As measured, unstrained BaZrO3 (Pm-3m) has a static permittivity of 43 (ceramic, at 1 MHz). Calculations on cubic barium zirconate (-0.8% biaxial strain in the (110) plane) with PBE yield a low-frequency dielectric constant of 60.5. With PBEsol, we obtain for Sr2H2ClBr in P4mm (at 16 GPa) a low-frequency dielectric constant of 7.0. Calculations on Ba2HfZrO6 in P4/mmm (-1.6% biaxial strain in the (110) plane) with PBEsol (remark: doubtful) yield a low-frequency dielectric constant of 51.3. Calculations on MgZn3O4 in Pmm2 with PBE (remark: doubtful) yield a low-frequency dielectric constant of 9.1. Experiment gives HfO2 (phase not stated) a static permittivity of 25 (gate dielectric). Calculations on tetragonal hafnia (at 5 GPa) with PBE (remark: doubtful) yield a low-frequency dielectric constant of 68.2. Calculations on K3ClI2 in P-3m1 (-2.4% biaxial strain in the (11-20) plane) with PBEsol yield a low-frequency dielectric constant of 5.4. Calculations on Mg2CdZn3O6 in Cm (-1.5% uniaxial strain along [001]) with PBEsol (remark: doubtful) yield a low-frequency dielectric constant of 8.9. Calculations on orthorhombic strontium hydride with PBEsol yield a low-frequency dielectric constant of 10.0. Calculations on wurtzite beryllium sulfide in P63mc with PBE yield a low-frequency dielectric constant of 7.2. Calculations on Ga3AlP4 in P3m1 (+2% uniaxial strain along [0001]) with PBEsol yield a low-frequency dielectric constant of 12.1. Calculations on GaAl2P3 in P3m1 (-2.4% biaxial strain in the (0001) plane, other dimensions held) with LDA yield a low-frequency dielectric constant of 10.8. Calculations on Ba2ScTaO6 in P4/mmm (on the lattice of Ba2AlTaO6) with PBEsol (remark: doubtful) yield a low-frequency dielectric constant of 57.6. Calculations on Cd4S3Se in P3m1 (at 4 GPa) with PBE (remark: doubtful) yield a low-frequency dielectric constant of 9.4. With PBEsol+D3(BJ), we obtain for Mg2ZnO3 in P-3m1 a low-frequency dielectric constant of 13.2. Calculations on Li3AlH6 in R-3 (+3% uniaxial strain along [0001], other dimensions held) with PBEsol yield a low-frequency dielectric constant of 9.6. When unstrained AlP (zincblende, F-43m) is measured, the static permittivity is 9.8. Calculations on aluminum phosphide in P63mc (on the lattice of AlAs) with PBEsol yield a low-frequency dielectric constant of 11.5.